Simulation summary

We ran DFT-PBEsol on Ga2TeSe [R-3m, No. 166] (under biaxial strain of +2% in the (11-20) plane, other dimensions fixed) and found that its density of states N(E) averaged over approximately E_F ± 0.2 eV is 0.424 states/eV per atom, its E_strained − E_unstrained is 7.089 meV/atom and its mean in-plane stress σ_∥ (positive = tensile) is 2.584 GPa. We ran DFT-PBEsol on a 2D slab of TaSe2 and found that its density of states N(E) averaged over approximately E_F ± 0.2 eV is 0.807 states/eV per atom. When InAlCO [P3m1, No. 156] ((0001)-plane biaxial strain: +1.2%) is calculated with DFT-PBEsol (remark: doubtful: the average over energy may be far from the value at the Fermi level itself, and can even change the other way), the density of states N(E) averaged over approximately E_F ± 0.2 eV is 0.140 states/eV per atom. When GaP [P-6m2, No. 187] is calculated with SCAN, the density of states N(E) averaged over approximately E_F ± 0.2 eV is 0.357 states/eV per atom and the average v_F is 11.17 10⁵ m/s. We ran revPBE on InVP2Br2 [P-6m2, No. 187] (using the InVP2I2 cell parameters) and found that its density of states N(E) averaged over approximately E_F ± 0.2 eV is 0.752 states/eV per atom. We ran DFT (LDA) on MnS [P63/mmc] (at 7.5 GPa) and found that its density of states N(E) averaged over approximately E_F ± 0.2 eV is 0.364 states/eV per atom and its largest on-site spin moment is 2.744 μ_B. Experimentally, MnS (α, Fm-3m) at ambient pressure has an ordered moment of 5 μB (for Mn, 4.2 K). When LiTi3S6 [P-3m1] is calculated with vdW-DF-cx, the density of states N(E) averaged over approximately E_F ± 0.2 eV is 0.353 states/eV per atom. We ran PBE+D3 on In2B3As5 [Imm2, No. 44] and found that its density of states N(E) averaged over approximately E_F ± 0.2 eV is 0.027 states/eV per atom.